crystal; symmetry; case; theory; remark; surface energy γ [J/m2]
trigonal Al2Mn6MoTi3; P3m1; (01-11) slab; DFT-r2SCAN; -; 2.20
rhombohedral Fe4Nb2SiZr; R3m; (02-21) slab; DFT-PBEsol; -; 2.67
monoclinic BrI2OTa; Cm; (101) slab; r2SCAN+rVV10; -; 0.16
tetragonal Mn2O4Si; I-42d; (110) slab; DFT-r2SCAN; -; 0.97
tetragonal Co3Ga4Mn; P4/mmm; (104) slab; DFT-r2SCAN; -; 1.43
RbLi(NO3)2; P212121; (001) surface; DFT-r2SCAN; -; 0.19
tetragonal Li15Mn4O13P7; P-42m; (106) slab; DFT-r2SCAN; perhaps lowered by a distortion; 1.14
Na3AgSn2(OH)2F10; P1; (101) surface; DFT-r2SCAN; -; 0.32
monoclinic Ni3Pd11Sb2; C2/m; (10-1) slab; DFT-r2SCAN; -; 1.56
tetragonal As2Mn2Sr; I4/mmm; (105) slab; DFT-r2SCAN; -; 0.68
orthorhombic Cu2Ga3Mn7; Immm; (132) slab; DFT-r2SCAN; -; 1.39
YFeC; P42/mmc; (102) surface; DFT-r2SCAN; -; 1.59